Computed values

tetragonal Hf$_2$ZrNi in P4/mmm, (110) facet, 11.2 Å thick | mBEEF | work function 3.73 eV
monoclinic CaMnF$_6$ in C2/m, (100) facet, 11.7 Å thick | HSEsol | electron affinity 5.59 eV
hexagonal SrPd$_2$In in P6$_3$/mmc, (10-10) facet, 4.0 Å thick | PET-OMAD-S (machine-learned potential) | surface energy 1.12 J/m2
CoTeS2 in R-3m, P substituting for S, 12.5% P | DFT-r2SCAN | lattice constant a 3.415 Å | lattice constant c 22.81 Å | mean distance from the doped site to its 3 nearest neighbours 2.228 Å | change in volume per atom 0.154 %
tetragonal SrRuRhP$_2$ in I-4m2, substitutional Hf impurity at the Sr site (Hf$_\text{Sr}$), 1/5 substitution | r2SCAN+SOC (remark: doubtful: the cell's symmetry or starting geometry may have kept it from a lower structure) | density of states within about 0.4 eV of the Fermi level 0.452 states/eV per atom
rhombohedral Mg$_4$PdAu$_2$ in R-3m, (0001) facet, 7.3 Å thick | DFT-HSE06 (remark: doubtful) | density of states within about 0.2 eV of the Fermi level 0.353 states/eV per atom
cubic LaSm$_3$N$_4$ in Pm-3m | DFT-PBEsol | density 8.329 g/cm³ | mean distance to the nearest neighbour 2.525 Å | lattice constant a 5.050 Å | mean distance from Sm to its 6 nearest neighbours 2.525 Å | mean distance from La to its 6 nearest neighbours 2.525 Å
CdAlAsSe in R3m, (11-20) surface, 6.2 Å film | DFT-HSE06 | mean distance to the nearest neighbour 2.451 Å | distance between the film's outermost nuclei 4.568 Å | shortest distance between two atoms 2.361 Å
hexagonal Lu$_5$Sn$_3$ in P6$_3$/mcm, substitutional Ti impurity at the Lu site (Ti$_\text{Lu}$) (8-fold site), 10% Ti doping | DFT-PBEsol (remark: doubtful) | net spin moment of the cell 0.950 μB | largest spin moment on one atom 0.706 μB
SnGe4C in Cm, (010) surface, 7.6 Å film | DFT-r2SCAN | mean distance to the nearest neighbour 2.149 Å | distance between the film's outermost nuclei 6.637 Å | shortest distance between two atoms 1.872 Å
tetragonal CaIr$_2$Zn$_4$ in I4/mmm, (101) facet, 8.2 Å thick | r2SCAN+SOC | density of states within about 0.2 eV of the Fermi level 0.588 states/eV per atom
cubic Ni$_2$MnIn in Fm-3m, neutral In antisite on the Mn site (In$_\text{Mn}$), 32-atom simulation cell | DFT-PBEsol | mean outward shift of the defect site's first shell of neighbours 0.045 Å | largest shift of a host atom 0.045 Å
monoclinic As$_2$O$_3$ in C2 | HSE06+D3(BJ) | calculated widest gap near the Fermi level 4.482 eV | calculated gap between filled and empty levels 4.482 eV; vs expt.: As2O3 (phase not stated): band gap 4.0 eV
orthorhombic Zn$_3$V$_2$O$_8$ in Cmce, substitutional Hg impurity at the Zn site (Hg$_\text{Zn}$) (site 2 of 2), 1/6 substitution | DFT-PBEsol | substitution energy 2.92 eV
orthorhombic TiNbMoCo in Imm2, (010) facet, 4.3 Å thick | DFT-r2SCAN | surface energy 2.12 J/m2
Pd8Cu2In in C2/m, (001) surface, 11.8 Å film | DFT-r2SCAN | density of states within about 0.2 eV of the Fermi level 0.824 states/eV per atom